Calculated properties

formula & system & theory & calculated gap of the thin slab with its surface states (before the step) [eV] & highest occupied level of the slab (before the step, relative to vacuum) [eV] & lowest unoccupied level of the slab (before the step, relative to vacuum) [eV] & calculated gap of the thin slab with its surface states (at the transition state) [eV] & calculated gap of the thin slab with its surface states (after the step, with any gaseous product gone) [eV] & highest occupied level of the slab (after the step, with any gaseous product gone, relative to vacuum) [eV] \\
\hline
SiO$_{2}$(101) (α-cristobalite, 4.9 single silanols/nm²) & reaction O-GaMe2* + MeNH2 → O-GaMe(NHMe)* + CH4 (co-reactant's ligand exchange; following O-H* + GaMe3 → O-GaMe2* + CH4; the grafted Ga is bonded to one O and one OH of the surface), 1.63 nm² cell & HSE06-D3(BJ)//r2SCAN+rVV10 & 6.05 & -7.37 & -1.32 & 6.08 & 5.49 & -6.62 \\